Calculated properties

Q: What does hybrid DFT (HSE06) give for rhombohedral lithium metaniobate [No. 161] (temperature: 300)?
A: The highest principal lattice thermal conductivity at room temperature from the Peierls–Boltzmann equation with the HSE06 hybrid functional is 4.95 W/m-K, the Tr(κL)/3 of the isotope-pure crystal at room temperature from the phonon Boltzmann equation with HSE06 is 4.04 W/m-K, the 4ph share of the total scattering rate of heat-carrying phonons at room temperature (HSE06 phonon BTE) is 8.0 %, the phonon MFP at 50% of cumulative κL at room temperature from the HSE06 Boltzmann transport equation is 10.6 nm, the a-axis lattice thermal conductivity at room temperature (BTE, HSE06) is 3.57 W/m-K and the κL along b at room temperature (BTE, HSE06) is 3.57 W/m-K.
In experiments on it, the thermal conductivity is 4.5 W/(m K) (single crystal, in the basal plane, 300 K).

Q: What does DFT (r2SCAN) give for a (011̄8) slab of NiCoZr₂GeSb [No. 160] (spin polarisation off) (remark: may be polar)?
A: The γ_surf is 2.06 J/m^2.

Q: What does r2SCAN, harmonic give for CoNi4Be8 [I4/mmm]?
A: The r2SCAN frequency of the lowest optical mode at Γ (negative values denote imaginary frequencies) is 106 cm⁻¹, the highest q = 0 phonon frequency from the analytic part of the r2SCAN dynamical matrix is 597 cm⁻¹, the r2SCAN frequency of the softest cell-doubling mode (imaginary shown as negative) is 55 cm⁻¹, the frequency of the most unstable phonon mode from r2SCAN (negative, or 0 if all modes are stable) is 0 cm⁻¹, the maximum phonon wavenumber at the r2SCAN level is 600 cm⁻¹ and the mean phonon wavenumber at the r²SCAN level is 385 cm⁻¹.

Task: estimate the hybrid DFT (HSE06) result for copper antimony ditelluride [No. 12].
Answer: calculated electronic band gap 0.50 eV

Task: estimate the DFT (r2SCAN) result for a (101̄6) slab of IrAlO₃ [No. 194] (remark: may be polar).
Answer: γ_surf 2.33 J/m^2

Task: estimate the DFT (LDA) result for Ga₂Pd [No. 225].
Answer: enthalpy of formation -0.46 eV atom⁻¹

Q: What does phonons alone in PBEsol, at 300 K give for Hf3Ti2SnB8 [P-6m2]?
A: The electron mean free path at room temperature is 26.2 nm.

Task: estimate the DFT (r2SCAN) result for the (0001) surface of Zr8Tc [R-3].
Answer: E_vac − EF 3.07 eV

Q: What does r2SCAN, harmonic give for SnMgO₂F₂ [No. 47] (element: Sn)?
A: The RMS displacement of Sn along one axis at 298 K (r2SCAN) is 0.059 Å.

Q: What does r2SCAN+U give for MgBeTi2V2O8 [C2221]?
A: The ΔE vs. competing phases is 53 meV per atom.

Task: estimate the r2SCAN, from the Fermi surface result for CuGe₂ [No. 225].
Answer: mean plasma frequency 9.19 eV

Q: What does DFT (PBEsol) give for PtCaGe [No. 198]?
A: The enthalpy of formation is -0.84 eV atom⁻¹.